First-principles data

- TiN on nitride planes Al·Al·Al·Al·Al·Al·Al on GaN at −1% strain, In in channel plane 4: PBE (remark: planes in order from the GaN) minimum nitride-plane buckling 0.59 Å